DFT results

Formula & Symmetry & Functional & Mean bond length at the Lu site for 3-fold coordination [Å] \\
\hline
LaLu3S4F4 & Imm2 & DFT-r2SCAN & 2.242 \\